First-principles data

Compound, Symmetry, System, Functional, Remark, Result, experiment
2H-SnS₂, -, -, PBE+D3, -, electron effective mass 0.39 m_0, -
antifluorite Mg2Ge, Fm-3m, on the lattice of Mg2Si, HSE06+D3(BJ), -, calculated VBM–CBM gap 0.50 eV, "unstrained Mg2Ge (antifluorite, Fm-3m): band gap = 0.54 eV (298 K)"
rock-salt SrSe, Fm-3m, -1.6% uniaxial strain along [110], DFT (PBEsol), -, hole eff. mass (directional harmonic avg.) 0.401 m_0; VRH shear modulus G 29.66 GPa; E_VRH 73.50 GPa; strain energy Es 1.573 meV per atom; uniaxial stress (tension positive) -1.023 GPa, -
orthorhombic HfScCo₄Si₄, Cmmm, -, DFT (PBEsol), -, crystal density 7.247 g/cc; average distance from each atom to its closest neighbor 2.345 Å; unit cell dimension a 5.246 Å; unit-cell parameter b 9.516 Å; unit cell dimension c 5.246 Å; mean Sc–neighbor distance (16 nearest neighbors) 2.946 Å, -
zeta′-Au₅Sn, -, -, r2SCAN meta-GGA, -, "density of electronic states g(E) within roughly 0.2 eV on either side of the Fermi level 0.256 states/eV per atom; orientationally averaged unscreened plasma frequency 6.676 eV; ħω_p,ab 6.926 eV; Drude ħω_p (c-axis component) 6.144 eV; directionally averaged resistivity–mean free path product 12.05 10⁻¹⁶ Ω m²; ρλ figure of merit for basal-plane transport 11.01 10⁻¹⁶ Ω m²", -
cubic Mo₃Ag, Pm3̄m, -, WC, -, density of electronic states g(E) within roughly 0.2 eV on either side of the Fermi level 0.610 states/eV per atom; average Fermi velocity 6.284 10⁵ m/s, -
cubic RuCu₂Al, Fm3̄m, -, DFT (PBEsol), without LO-TO splitting, highest-frequency Γ mode without LO–TO splitting 276 cm-1, -
B2AsSb, R3m, -, DFT (PBEsol), -, hole eff. mass (directional harmonic avg.) 0.223 m_0; VRH shear modulus G 101.4 GPa; E_VRH 236.7 GPa; second-order elastic constant C11 260.9 GPa; second-order elastic constant C12 50.36 GPa, -
D022 NbAl₃, -, +2% uniaxial strain along [110], DFT (PBE), -, volume 16.3 A^3/atom, -
NaTl-type LiZn, Fd-3m, +5.4% shear strain between [001] and [110], DFT (PBEsol), -, calculated VBM–CBM gap 0.00 eV, -
orthorhombic TiMo, Cmmm, -, DFT (PBEsol), -, density of electronic states g(E) within roughly 0.2 eV on either side of the Fermi level 1.137 states/eV per atom; average Fermi velocity 4.659 10⁵ m/s; orientationally averaged unscreened plasma frequency 7.200 eV; directionally averaged resistivity–mean free path product 5.320 10⁻¹⁶ Ω m², -
chalcopyrite MgGeAs₂, -, -, GLLB-SC, -, calculated min. direct gap 1.594 eV, -
cubic AlAs, -, +0.8% biaxial strain in the (111) plane, DFT (PBE), -, electron effective mass 0.33 m_0, "unstrained AlAs (zincblende, F-43m): electron mass = 0.35 m_e (X minimum)"
cubic BP, -, -2% uniaxial strain along [111], GW (G0W0 from PBE), -, calculated VBM–CBM gap 1.72 eV, unstrained BP (F-43m): band gap = 2.1 eV
tetragonal Pt₂Si, -, +3.38% shear strain between [100] and [001], r2SCAN meta-GGA, without LO-TO splitting, highest-frequency Γ mode without LO–TO splitting 351 cm-1, -
B3 BeTe, -, -, DFT-LDA, -, bulk modulus B0 65 GPa, bulk modulus = 66.8 GPa